Computed values

* LiMg7 (space group P-6m2), under +0.5% of biaxial strain in the (0001) plane: PBEsol DOS near EF (about ±0.4 eV) 0.386 states/eV per atom
* A15 Mo3Si: PBE DOS near EF (about ±0.4 eV) 0.483 states/eV per atom